At the r2SCAN ΔSCF level, a Ga atom (with a share of the trapped electrons; neighbours O at 1.87, 1.89 and 1.94 Å; nearest metal Ga at 2.42 Å; 3.14 Å from the defect) at interstitial H (charge -1; as a hydroxyl; nearest metals Ga at 2.4 Å, Zn at 2.6 Å, In at 2.6 Å, Ga at 3.0 Å and Ga at 3.1 Å) in low-density amorphous InGaZnO₄ (4.75 g/cm³) (remark: not checked against measurements; a learned potential made the glass; metals trap two of the electrons, and in HSE06 such forms are almost never as stable as charge +1; includes a lasting rearrangement of the glass; without the cell's charged background, about 0.2 eV higher per unit of positive charge) shows a Ga 2p XPS binding energy shift vs. the mean over Ga atoms in the defect-free film of -0.53 eV.
According to r2SCAN + transition-state theory with a kT/h prefactor, a Ge dangling bond backed by two O and one Ge near the GeO₂/Ge(001) interface (model 2) (1.1 Å into the amorphous GeO2 from interface 1, total charge 0, reaction: Ge• + HF → Ge-F + H) (remark: one path at one site in one model; a route with other bond changes is lower; an end point may not be fully relaxed; more than one step, with one saddle converged; not checked against measurements) has a log10 of the ZPE-corrected reverse rate constant in s⁻¹ at 125 °C of 5.1 and a log10 of the ZPE-corrected reverse rate constant in s⁻¹ at 400 °C of 8.5.
According to rev-vdW-DF2//r2SCAN+rVV10, the reaction [C2H2N3]* + HfCl4 → Cl* + [C2H2N3]HfCl3 at a full inhibitor layer of 1,2,4-triazole (bound by triazole + OH* → C2H2N3* + H2O; 3.4 per nm²) on amorphous SiO2 with 4.1 OH per nm² (1.45 nm² cell) (remark: not checked against measurements; one patch of a glass that a learned potential made; the slab has a lower form) has an energy change of reaction from isolated reactants to adsorbed products of -0.56 eV and an energy of the separated products relative to the separated reactants of 0.23 eV.
At the optB88-vdW//rev-vdW-DF2 level, CHNH(a) → CH(a) + NH(a) on the nickel (111) surface (remark: not checked against measurements) shows a reaction energy with each species adsorbed separately of -0.46 eV.
At the r2SCAN+rVV10 level, a Ru monomer at a close-packed step on Cu(100) (remark: the adatom is metastable, as it's lower once it enters or rearranges the surface) shows an energy at the lower step edge relative to the terrace of -0.606 eV.
According to ωB97M-V/SMD//B3LYP-D4, the aqueous-phase peroxyacetic acid oxidation of the Si-H bond in a Si(GeH₃)(SiH₃)₂-H cluster representing SiGe (one-step oxidation, [etchant] = 1 M, 3 extra explicit H2O) (remark: this method missed its lab check; B3LYP-D4 and ωB97M-V disagree, so the saddle may be misplaced; probably too high, as this functional overestimates saddles with a long O-O bond) has a Gibbs free energy barrier at 25 °C (largest rise from the reactants or any preceding minimum) of 144.0 kJ mol⁻¹, a log10 of the Eyring rate constant per bond (s⁻¹) at 25 °C and 1 M etchant of -12.4 and an Eyring log(k2/M⁻¹ s⁻¹) per bond at 25 °C and infinite dilution of -12.4.
According to r2SCAN-D4//ωB97X-D3(BJ), the gas-phase dissociation AgMe → Ag + CH3 (remark: not checked against measurements) has a D_0 of 1.73 eV.
According to DFT-r2SCAN, a complex of the vacancy and a substitutional boron dopant (V_Si–B_Si) in Si-I (most stable geometry for each charge state) (remark: the spin is unsure) has a (0/1-) CTL above the VBM of 0.52 eV, a pressure coefficient of the energy separation from the VBM up to the (0/-1) level of 4 meV/GPa and a pressure coefficient of EC − ε(0/-1) of -21 meV/GPa.